DFT results

Task: estimate the DFT-HSE06 result for a complex of an In vacancy and a Mo substitutional on In in bixbyite In2O3 (6-fold O-coordinated In site (mean distance 2.19 Å) and 6-fold O-coordinated In site (mean distance 2.19 Å), total magnetic moment 0 μB for q = +2 and 1 μB for q = +1, metastable configuration for q = +1) (remark: one charge is never the lowest (negative U); such values missed their lab check).
Answer: relaxation energy (charge +2, from the geometry of charge +1) 1.02 eV, Huang Rhys factor (charge +2, from the geometry of charge +1) 27, effective phonon energy (charge +2, along the +2/+1 configuration coordinate) 34 meV and effective phonon energy (charge +1, along the +2/+1 configuration coordinate) 33 meV

Q: What does DFT-r2SCAN give for a complex of an O vacancy and an Ag substitutional on Zn in ZnO (total magnetic moment 1 μB for q = 0 and 0 μB for q = -1) (remark: one charge is never the lowest (negative U); such values missed their lab check)?
A: The relaxation energy (charge 0, from the geometry of charge -1) is 0.55 eV, the Huang Rhys factor (charge 0, from the geometry of charge -1) is 23, the effective phonon energy (charge 0, along the 0/-1 configuration coordinate) is 17 meV, the relaxation energy (charge -1, from the geometry of charge 0) is 0.62 eV, the Huang Rhys factor (charge -1, from the geometry of charge 0) is 23 and the effective phonon energy (charge -1, along the 0/-1 configuration coordinate) is 21 meV.

Q: What does HISS give for Li on Ga's site next to Mg on Ga's site in wurtzite GaN (P63mc) (net spin 1 μB at charge -2 and 0 μB at charge -3) (remark: the pair isn't bound at some charges; such values missed their lab check)?
A: The relaxation energy (charge -2, from the geometry of charge -3) is 0.82 eV, the Huang Rhys factor (charge -2, from the geometry of charge -3) is 18, the effective phonon energy (charge -2, along the -2/-3 configuration coordinate) is 41 meV, the relaxation energy (charge -3, from the geometry of charge -2) is 0.89 eV, the Huang Rhys factor (charge -3, from the geometry of charge -2) is 17 and the effective phonon energy (charge -3, along the -2/-3 configuration coordinate) is 48 meV.

Task: estimate the DFT-r2SCAN result for a complex of a Zr substitutional on Si and a Zr substitutional on Si in α-quartz SiO2 (P3_221) (total spin moment of 0 μB in the 0 charge state and 1 μB in the -1 charge state, with a metastable structure in the 0 charge state) (remark: the same atoms are lower as another defect; the pair isn't bound at some charges; such values missed their lab check).
Answer: relaxation energy (charge 0, from the geometry of charge -1) 1.78 eV, Huang Rhys factor (charge 0, from the geometry of charge -1) 69, effective phonon energy (charge 0, along the 0/-1 configuration coordinate) 22 meV, effective phonon energy (charge -1, along the 0/-1 configuration coordinate) 28 meV and emission width at 0 K (hole capture at charge -1) 0.62 eV

Q: What does DFT-HSE06 give for a complex of an interstitial H atom and a Ge substitutional on Si in β-Si3N4 (total magnetic moment 0 μB for q = +1 and 1 μB for q = 0) (remark: it has rearranged away from the named sites; one charge is never the lowest (negative U); from an extrapolated curve; such values missed their lab check)?
A: The relaxation energy (charge 0, from the geometry of charge +1) is 3.26 eV.

Task: estimate the DFT-r2SCAN result for a substitutional Rh atom in diamond (C) (total magnetic moment 1 μB for q = 0 and 0 μB for q = -1) (remark: the spin is unsure; such values missed their lab check).
Answer: relaxation energy (charge 0, from the geometry of charge -1) 0.30 eV, Huang Rhys factor (charge 0, from the geometry of charge -1) 11, effective phonon energy (charge 0, along the 0/-1 configuration coordinate) 27 meV, relaxation energy (charge -1, from the geometry of charge 0) 0.22 eV, Huang Rhys factor (charge -1, from the geometry of charge 0) 6.9 and effective phonon energy (charge -1, along the 0/-1 configuration coordinate) 33 meV

Q: What does DFT-HSE06 give for a complex of an interstitial C atom and a substitutional Au atom in Si (total magnetic moment 2 μB for q = +1 and 1 μB for q = 0) (remark: the same atoms are lower as another defect; the spin is unsure; such values missed their lab check)?
A: The relaxation energy (charge +1, from the geometry of charge 0) is 0.10 eV, the Huang Rhys factor (charge +1, from the geometry of charge 0) is 5.2, the effective phonon energy (charge +1, along the +1/0 configuration coordinate) is 20 meV, the relaxation energy (charge 0, from the geometry of charge +1) is 0.12 eV, the Huang Rhys factor (charge 0, from the geometry of charge +1) is 5.5 and the effective phonon energy (charge 0, along the +1/0 configuration coordinate) is 21 meV.

Task: estimate the r²SCAN+rVV10 with HSE06 band edges result for a Ti substitutional on As in monoclinic As2Te3 (4i Wyckoff site, 6 Te neighbours, mean distance 2.87 Å) (remark: unreliable, as a larger cell changes the relaxation energy greatly; this method missed its lab check on levels).
Answer: relaxation energy (hole capture at charge 0) 0.15 eV and mean phonon energy (hole capture at charge 0) 12 meV